Simulation summary

Formula	Case	Theory	Remark	Result
decomposition of adsorbed SiClCH3 to adsorbed CH3 and adsorbed SiCl on the Mo(110) surface	-	r2SCAN+rVV10//rev-vdW-DF2	the same calculation in rev-vdW-DF2 missed its lab check	activation barrier relative to the adsorbed reactant 0.33 eV
β-Si3N4(0001) with 6.0 NH2 and 6.0 NH per nm²	surface N atom (bonded to 2 H and Si, and to Zn of the adsorbate; level with the adsorbate-free surface's top heavy atom) beside intact adsorbed ZnEt2, coverage 0.67 per nm²	r2SCAN ΔSCF on r2SCAN+rVV10 geometries	its lab check passed, but had no case like this	N 1s core ionization energy (relative to the vacuum level of the surface with no adsorbate, calibrated using one experimental peak) 402.38 eV; N 1s binding energy shift relative to the substrate peak 1.96 eV; N 1s initial-state shift vs. the substrate line 1.27 eV; final-state (screening) contribution to the N 1s binding energy shift from the substrate line 0.69 eV
the second transition state in the aqueous cleavage of the Si-N bond of Si(NHSiH3)2(NH2)-NHSiH3 (a cluster model of silicon nitride) by OH⁻	3 further explicit waters, etchant at 1 mol/L, associative path; at this point: H transfer	B3LYP-D4/C-PCM	-	internuclear distance of the scissile Si–N bond to the leaving group 1.993 angstrom; imag. freq. (abs. value) 1070 cm-1
[AlMe2(OiPr)]2 adsorbed on α-cristobalite SiO2(101) with 4.9 single silanols per nm²	coverage 0.61 per nm², intact	rev-vdW-DF2//r2SCAN+rVV10	the same calculation in r2SCAN+rVV10 missed its lab check	E_slab+ads − E_slab − E_ads,free -0.80 eV
HCHO adsorbed on Si-terminated CoSi2(111) precovered with 16.1 Si per nm²	1.12 nm² cell	optB88-vdW//rev-vdW-DF2	the same calculation in rev-vdW-DF2 missed its lab check on clean surfaces	chemisorption or physisorption energy (negative if bound) -1.51 eV; adsorption energy penalty vs. the clean surface (positive = weaker binding) -0.27 eV
Ru(0001)-p(2×2)-O (θ = 1/4, hcp sites)	surface Ru atom (bonded to 9 Ru, and to I and Ti of the adsorbate; 1.2 Å below the adsorbate-free surface's top heavy atom) beside reacted TiI4 (split into ITi (on O and Ru) and 3 × I (on Ru)), adsorption density 0.99 nm⁻²	r2SCAN ΔSCF on r2SCAN+rVV10 geometries	its lab check passed, but had no case like this; other products may be lower	Ru 3d5/2 core-level binding energy (CLBE, Fermi-level reference, aligned to one measured peak) 279.77 eV; Ru 3d5/2 binding energy shift relative to the substrate peak -0.23 eV; Ru 3d5/2 initial-state shift vs. the substrate line -0.22 eV; final-state (screening) contribution to the Ru 3d5/2 binding energy shift from the substrate line -0.01 eV
Mo on W's site beside a vacancy of Se in free-standing monolayer 2H-WSe2	-	rev-vdW-DF2	such values missed their lab check	E(0/−) - E_VBM 1.36 eV; E_CBM - E(0/−) 0.24 eV; CTL (0/-1) w.r.t. vacuum -3.96 eV
dissociative attachment process e + AlI2 → I + AlI⁻ in the gas phase	-	r2SCAN-D4//ωB97X-D3(BJ)	not checked against measurements	thermochemical threshold at 0 K 1.35 eV